We ran ωB97M-V//r2SCAN+rVV10 on the reaction GaCH3(g) + H* → GaH(CH3)* (insertion in a surface bond) at a surface P atom on H-covered In0.5Ga0.5P(001)-2×2 (one H on each dimer, 1.28 nm² cell) (remark: not checked against measurements; one random arrangement of the alloy) and found that its activation barrier from the adsorbed state is 0.87 eV, its relative energy of the transition state (zero = separated reactants) is 0.32 eV and its activation energy for the back reaction is 1.67 eV. When an Al_N center in wurtzite AlN (charge +1, spin 3/2, about C3v symmetry, nucleus: Al with 4 Al at 2.37 to 2.39 Å, part of the defect and with the most spin) is calculated with HSE06, the ²⁷Al quadrupolar coupling constant is -4.01 MHz, the η_EFG is 0.00, the spin density integrated over the atom's Voronoi cell is 1.175 electrons, the PAW-sphere s spin population of the atom is 0.031 electrons, the p-orbital spin population in the atom's PAW sphere is 0.485 electrons and the atomic d spin population ρ_d (PAW sphere) is 0.018 electrons. We ran optB88-vdW//r2SCAN+rVV10 on MoOCl4 adsorbed on a full inhibitor layer of butanal (bound by butanal → C4H7O* + ½ H2; 5.9 per nm²) on bare Mo(110) surface (1.54 nm² of surface per supercell) (remark: not checked against measurements; the adsorbed precursor is ionized, so this holds only at about one per cell) and found that its molecular ΔE_ads (negative for binding) is -1.91 eV. When an ordered monolayer of the phosphonic acid C18H39O3P (R-PO(OH)2 → RPO3H* + H*, R = octadecyl, H* on a surface anion) on unfunctionalized Cu2O(111) (coverage 3.23 molecules nm⁻², 1 per surface cell) is calculated with optB88-vdW on rev-vdW-DF2 geometries (remark: this kind of calculation missed its lab check; such changes were mostly too negative; a non-stoichiometric surface may be more stable; includes a rearrangement of the surface), the coating-induced work function change Δφ from the vacuum level shift under flat-band conditions is -0.88 eV. When an MFM capacitor at 0 V (ferroelectric: tetragonal P4mm BaTiO3 (001), both electrodes: Pt (001)) (17 cation planes thick, ending in BaO, at -3% biaxial strain, fcc Pt strained to fit the film, single domain) is calculated with RPBE on r2SCAN+rVV10 geometries (remark: the same calculation in r2SCAN+rVV10 missed its lab check; an interface reacted; includes any change in the interface's bonding), the change in electron barrier height on polarisation reversal (pointing away from the electrode minus towards it) is -0.26 eV. When the reactant complex of the gas-phase abstraction Ir(MeCp)(chd) + NH2 → Ir(cyclo[C(CH2)CHCHCHCH])(chd) + NH3 (doublet; chd: 1,3-cyclohexadiene) is calculated with ωB97M-V//ωB97X-D3(BJ) (remark: not checked against measurements), the enthalpy change from the free reactants at 298 K is -9.0 kJ/mol. We ran r2SCAN on WSi2 [I4/mmm] (C11b-type structure, uniaxially strained normal to (001), without Poisson contraction) and found that its true stress at 1.2% elongation is 6.67 GPa, its true stress at 3% elongation is 15.3 GPa, its true stress at 6% elongation is 26.3 GPa and its true stress at 9% elongation is 33.7 GPa. When a bilayer of H-MoSTe (Te-Mo-S from the bottom) on MoSe2 sliding from AbA BaB to AbA CbC stacking (sites lettered from the bottom, anions in capitals, strained to a common lattice) is calculated with optB86b-vdW (remark: not checked against measurements; sensitive to the choice of valence shells), the interlayer binding energy for AbA BaB stacking is 26.38 meV/Å², the interlayer slip barrier from AbA BaB stacking is 38.76 meV per unit cell, the area-normalized sliding barrier from the AbA BaB state is 4.074 meV/Å², the energy barrier for sliding out of the AbA CbC configuration is 1.39 meV per unit cell and the peak interlayer shear stress on sliding from AbA BaB stacking is 771 MPa. We ran TASK on r2SCAN geometries on R3m InGaZnO4 with 11.1% of the In atoms replaced by Nb (1.4×10²¹ cm⁻³) (crystal with separate Ga and Zn layers, neutral dopants in a periodic supercell, undoped r2SCAN lattice parameters, C_s site symmetry, without SOC) (remark: not checked against measurements; another form is close in energy, and other methods may prefer it; dopant states pin the Fermi level, so the carrier count is an estimate) and found that its E_F relative to the CB edge (undoped host, rigid bands, equal number of added electrons) is 0.960 eV and its D(E_F) for rigid bands of the pure host at matched electron density is 1.6e+21 per eV per cm³. When a bilayer of α-In2Se3 (fourfold side up) on α-In2Se3 (fourfold side down) in AbBcA BaCcB stacking (at +4% biaxial strain, sites lettered from the bottom, anions in capitals) is calculated with LDA (remark: not checked against measurements; rough, as the gap is nearly or fully closed), the theoretical energy band gap is 0.01 eV. When SiO2 [P3121] (α-quartz structure, in shear on (01-11) along [2-1-10], other stresses relaxed) is calculated with RPBE (remark: the indices depend on the axes' setting, which may be turned 180° about c from the usual one), the Cauchy shear stress at 33.2% shear strain is 13.8 GPa and the Cauchy shear stress at 35% shear strain is 13.5 GPa. We ran r2SCAN+rVV10//rev-vdW-DF2 on the fragmentation of adsorbed Al(CH3)2ClF into Al(CH3)ClF and CH3 adspecies on Al-terminated Al3Ta(110) (remark: the same calculation in rev-vdW-DF2 missed its lab check) and found that its forward activation barrier from the adsorbed reactant is 0.89 eV. When a substrate-free Hf0.5Zr0.5O2 film with a thickness of 5 cation layers, cut parallel to the (111) plane of the polar Pca21 crystal ([001] polar axis, Hf and Zr on alternating atomic planes, H2O adsorbed on both surfaces at 4 per 45 Å² each) is calculated with r2SCAN+rVV10 (remark: not checked against measurements), the mean Bader charge of the cations in cation layer 1 from the face the polarization points toward is 2.67 e, the mean Bader charge of the cations in cation layer 2 from the face the polarization points toward is 2.67 e, the mean Bader charge of the cations in cation layer 3 from the face the polarization points toward is 2.67 e, the mean Bader charge of the cations in cation layer 4 from the face the polarization points toward is 2.68 e and the mean Bader charge of the cations in cation layer 5 from the face the polarization points toward is 2.68 e. We ran r2SCAN-D4//ωB97X-D3(BJ) on the gas-phase dissociative electron attachment e⁻ + MoCl4(OEt) → MoCl3(OEt) + Cl⁻ (remark: not checked against measurements) and found that its thermodynamic threshold (T = 0 K) is -0.95 eV. When a Fe_Al center in Al3Sc [Pm-3m] is calculated with RPBE, the μ_Fe of the defect atom (local, > 0 if aligned with the cell moment) is 2.17 Bohr magnetons. When Rh(111)-supported Mo6 cluster (most favorable adsorption geometry found, cluster unreacted with the surface) is calculated with PBEsol (remark: the same calculation in r2SCAN+rVV10 missed its lab check), the energy gain per atom on clustering of isolated adatoms (positive if clustering is favorable) is 0.48 eV, the E_detach (one atom to an isolated adatom) is 0.60 eV, the energy per atom above the bulk-metal reference is 0.98 eV, the E_b = (E_slab + n E_atom − E_cluster/slab)/n is 6.14 eV and the energy cost of dividing into two surface-bound clusters with 3 and 3 atoms is 0.72 eV. We ran harmonic transition-state theory on RPBE//rev-vdW-DF2 on Ir(C2H4)* dissociation into Ir* and C2H4* on Zn-precovered Ir(111) (9.7 Zn/nm²) (slab area 1.03 × 10⁻¹⁴ cm² per cell) (remark: the surface itself rearranges; only an estimate, as no saddle converged) and found that its log10 k_f(200 °C) in s⁻¹ is -4.3, its log10 k_f(300 °C) in s⁻¹ is -1.3, its log10 k_f(400 °C) in s⁻¹ is 0.8 and its log10 of the reverse reaction rate per site in s⁻¹ at unit coverages and 300 °C is 11.6. When a Si atom (bonded to 1 N at 1.82 Å and 3 Si at 2.35 to 2.43 Å; bonded to the added N; 5.0 Å into the Si from the interface) at N on Si's site with added H (charge 0; 3.5 Å into the Si from the interface) in a stack of SiO2-on-silicon system with (001) substrate orientation is calculated with PBEsol ΔSCF on HSE06 geometries (remark: atoms' shifts narrowly missed their lab check; one small model of the interface; the frozen core made Si's shifts 12% too large in test molecules), the BE(Si 2p) − mean BE(Si 2p inside defect-free Si) is 0.85 eV, the Si 2p initial-state shift with respect to the average binding energy in the interior of the silicon without the defect is 0.76 eV and the total minus initial-state Si 2p binding energy shift, both relative to the interior average of the defect-free Si is 0.09 eV. We ran optB88-vdW//rev-vdW-DF2 on NH3 overlayer on Ru(10-15) (slab area 1.35 × 10⁻¹⁴ cm² per cell) (remark: at best metastable in rev-vdW-DF2; the program warned about an electronic state) and found that its E_ads per adsorbate at 8.9 nm⁻² (average, negative = bound) is -0.64 eV. We ran PBEsol on a N_i center in anatase (TiO2) (at the energy minimum of the migration path) (remark: not checked against measurements) and found that its relaxation volume ΔV_rel of the +3 charge state, Fermi energy at the valence band edge is 13.9 Å3 and its relaxation volume of the defect with charge +3, electron chemical potential at the CBM is 10.3 Å3. We ran B2GP-PLYP-D3(BJ)//ωB97X-D3(BJ) on the gas-phase dissociative ionization e⁻ + SnCl(NMe2) → Sn(NMe2) + Cl⁺ + 2 e⁻ (remark: not checked against measurements) and found that its thermodynamic threshold (T = 0 K) is 17.00 eV. We ran B2GP-PLYP-D3(BJ)//ωB97X-D3(BJ) on the gas-phase dissociative electron attachment e⁻ + BH(NEtMe) → B(NEtMe) + H⁻ (remark: not checked against measurements) and found that its thermodynamic threshold (T = 0 K) is 2.50 eV. When an N dangling bond (backed by three Ga) with added H near the interface of Al2O3 on Al0.25Ga0.75N(0001) (d = 1.2 Å into Al0.25Ga0.75N, interface 2: N-polar Al0.25Ga0.75N(000-1)/Al2O3) is calculated with HSE06 (remark: one site in one model; a lower structure may be missing; not checked against measurements), the energy released on binding a free H atom, with the defect in charge state 0 both before and after is 4.82 eV, the binding energy with respect to free atomic hydrogen (positive if favorable) for a Fermi level at the Al0.25Ga0.75N valence band edge is 4.82 eV, the binding energy relative to an isolated H atom with the Fermi level at midgap of Al0.25Ga0.75N (positive = bound) is 4.49 eV and the BE w.r.t. free H atom (positive = bound, E_F at Al0.25Ga0.75N CB edge) is 2.63 eV. When the gas-phase reaction GeH3(NH2) → GeH2 + NH3 is calculated with PBE0-D3(BJ), the absolute wavenumber of the transition state's imaginary normal mode is 1557 cm⁻¹, the breaking Ge-H bond length in the transition state is 1.618 Å, the breaking Ge-N bond length in the transition state is 2.010 Å and the d_TS(N-H), forming bond is 1.467 Å.